Calculated properties

1. Cs2AcLaSe4 (P2/m): DFT-PBEsol theoretical minimum direct energy gap 2.158 eV
2. rhombohedral RbErTe2 (R-3m, no. 166): DFT-PBEsol magnetization M 0.70 Bohr magnetons per atom